Computed values

| Crystal | Space group | System | Method | Remark | Defect formation enthalpy ΔH_f [eV] |
|---|---|---|---|---|---|
| YMn2B2 | I4/mmm | neutral Mn-on-Y antisite, 25-atom cell, from the pure elements | r²SCAN+rVV10 | - | 2.60 |
| CaZnSn | F-43m, #216 | neutral Sn vacancy defect, 24-atom supercell, referenced to the pure elements | DFT (LDA) | doubtful: it includes the strain energy of another functional's geometry | 2.78 |
| Ge6SiC | R3m, #160 | neutral Ge vacancy defect (site 1 of 6), 32-atom supercell, referenced to the pure elements | SOGGA11 | doubtful: it includes the strain energy of another functional's geometry | 1.88 |
| SrPd2Zn | C2/m, #12 | neutral Pd vacancy defect, 36-atom supercell, referenced to the pure elements | hybrid DFT (HSE06) | doubtful: it includes the strain energy of another functional's geometry | 2.08 |
| Pd5AuAg2 | Pbam, #55 | neutral Au-on-Pd antisite defect (site 1 of 3), 32-atom supercell, referenced to the pure elements | DFT (r2SCAN) | - | -0.12 |
| AgInGa2 | P4/mmm, #123 | neutral In-on-Ag antisite defect, 32-atom supercell, referenced to the pure elements | SevenNet-0 (machine-learned potential) | - | 0.25 |
| BaRh2Zn2 | I4/mmm | neutral Rh vacancy, 25-atom cell, from the pure elements | PET-MAD-S 1.6 (machine-learned potential) | - | 0.64 |
| Y4GeBi2Te | P2/m, #10 | neutral Bi-on-Te antisite defect, 32-atom supercell, referenced to the pure elements | hybrid DFT (HSE06) | doubtful: it includes the strain energy of another functional's geometry | 1.43 |
| LaCu2Zn10 | P-1 | neutral O interstitial, 26-atom cell, from the pure elements | MACE-MPA-0 (machine-learned potential) | - | -3.01 |
| KTaO3 | Pm-3m | neutral H interstitial, 40-atom cell, from the pure elements | DFT (LDA) | doubtful: it includes the strain energy of another functional's geometry | 0.61 |
| Fe6CoPtNi4 | Cm, #8 | neutral Fe vacancy defect (site 3 of 6), 36-atom supercell, referenced to the pure elements | hybrid DFT (HSE06) | doubtful: it includes the strain energy of another functional's geometry | 1.14 |
| MgMnSn4 | Fmmm, #69 | neutral Mn self-interstitial, 24-atom supercell, referenced to the pure elements | DFT (PBEsol) | - | 1.06 |
| Zr2VSe6 | - | neutral Zr-on-vanadium antisite defect in a sheet, 36-atom supercell, referenced to the pure elements | DFT (r2SCAN) | - | -2.57 |
| Ba6Pt2PdAu | R3, #146 | neutral Pd-on-Pt antisite defect (site 1 of 2), 30-atom supercell, referenced to the pure elements | MACE-MPA-0 (machine-learned potential) | - | 0.55 |
| ordered Ga0.6Al0.4P0.4As0.6 | Cm, #8 | neutral As vacancy defect (next to 3 Al and 1 Ga), 30-atom supercell, referenced to the pure elements | DFT (PBEsol) | doubtful | 3.62 |
| TiSn3S7Se | R3m | neutral Sn vacancy, 24-atom cell, from the pure elements | PET-OMat-S+D3(BJ) (machine-learned potential) | - | 2.41 |
| Pt4Pd3Ni | C2/m | neutral Pd-on-Pt antisite (next to 1 Ni, 7 Pd and 4 Pt), 32-atom cell, from the pure elements | DFT (PBEsol) | - | 0.04 |
| Ta3Mo3C4 | P4mm, #99 | neutral Ta-on-Mo antisite defect (site 1 of 3), 40-atom supercell, referenced to the pure elements | DFT (PBEsol) | - | -0.54 |
| ZnIn5Te8 | C2, #5 | neutral Te vacancy defect (site 4 of 4), 28-atom supercell, referenced to the pure elements | DFT (PBEsol) | - | 0.42 |
| Sc3Si5 | P1, #1 | neutral Si vacancy defect (8-fold site), Si-rich case, periodic cell with 32 atoms | DFT (r2SCAN) | - | 0.84 |
| Hf3Ti2Pt3 | P63/mcm | neutral Pt vacancy, 32-atom cell, from the pure elements | DFT (PBEsol) | - | 4.48 |
| ZrPtSi2 | P21/m | neutral Si interstitial, 32-atom cell, from the pure elements | DFT (PBEsol) | - | 3.37 |
| InGa2N2As | P3m1 | neutral In-on-As antisite, 24-atom cell, from the pure elements | PET-OMat-S (machine-learned potential) | - | 1.41 |
| Cu2GeTe3 | Fdd2, #43 | neutral Ge vacancy defect, 24-atom supercell, referenced to the pure elements | DFT (PBEsol) | - | 1.01 |
| Hf3Sn2Se5Te5 | P1, #1 | neutral Te self-interstitial, 30-atom supercell, referenced to the pure elements | DFT (r2SCAN) | doubtful: it includes the strain energy of another functional's geometry | 1.68 |
| VB3 | C2/m, #12 | neutral vanadium vacancy defect, V-rich case, periodic cell with 24 atoms | DFT (PBEsol) | - | 5.03 |
| Na2Ga2O2SSe | Pm, #6 | neutral S-on-Se antisite defect, 32-atom supercell, referenced to the pure elements | r²SCAN+D3(BJ) | - | -0.47 |
| LaAgCdP2 | P3m1 | neutral Cd-on-La antisite, 45-atom cell, from the pure elements | PET-OMat-S+D3(BJ) (machine-learned potential) | - | 4.47 |
| Sr5Ge2Sb | Fmmm, #69 | neutral Ge-on-Sb antisite defect, 32-atom supercell, referenced to the pure elements | r²SCAN+SOC | doubtful: it includes the strain energy of another functional's geometry | 1.46 |
| AlBN2 | R3m, #160 | neutral B-on-Al antisite defect, 64-atom supercell, referenced to the pure elements | DFT (PBEsol) | - | -0.17 |
| Ba2ZrTiO6 | Fm-3m | neutral Ba-on-Ti antisite, 40-atom cell, from the pure elements | DFT (r2SCAN) | - | 10.56 |
| Ti2Mo6CN3 | C2, #5 | neutral Mo-on-Ti antisite defect, 36-atom supercell, referenced to the pure elements | hybrid DFT (HSE06) | doubtful: it includes the strain energy of another functional's geometry | 1.47 |